Computed values

beta-gallium(III) oxide (space group C2/m), Be_Ga-H_i pair, charge +1, spin 1/2, on the Ga site with 4 O at a mean 1.84 Å, about C1 symmetry, nucleus: Ga with 6 O at 1.91 to 2.11 Å, 2.11 Å from the atom with the most spin; HSE06 (remark: the isotropic part lacks core polarization); A_iso(⁶⁹Ga): -34.3 MHz; b(⁶⁹Ga) (axial hf term, A∥ = a + 2b): -0.38 MHz
gallium nitride, point defect Pb_Ga, charge 0, spin 1/2, about C3v symmetry, nucleus: Ga with 4 N at 1.92 to 1.96 Å, 3.96 Å from the atom with the most spin, mean of 6 alike; HSE06 (remark: the isotropic part lacks core polarization); A_iso(⁶⁹Ga): -18.3 MHz; b(⁶⁹Ga) (axial hf term, A∥ = a + 2b): 0.43 MHz
gallium arsenide, point defect Pd_Ga, charge 0, spin 3/2, about Td symmetry, nucleus: Ga with 4 As at 2.45 Å, 8.01 Å from the atom with the most spin, mean of 12 alike; r2SCAN on HSE06 geometries (remark: the ground state is unsure; the isotropic part lacks core polarization; in a test radical the isotropic part was over 25% off the all-electron value); A_iso(⁶⁹Ga): 5.67 MHz; b(⁶⁹Ga) (axial hf term, A∥ = a + 2b): 0.70 MHz
zinc-blende GaP (space group F-43m), Ti on Ga's site, charge 0, spin 1/2, about D2 symmetry, nucleus: Ga with 4 P at 2.36 to 2.37 Å, 3.88 Å from the atom with the most spin, mean of 4 alike; PBEsol on HSE06 geometries (remark: another electronic state than HSE06's; the isotropic part lacks core polarization); A_iso(⁶⁹Ga): 93.0 MHz; b(⁶⁹Ga) (axial hf term, A∥ = a + 2b): 1.98 MHz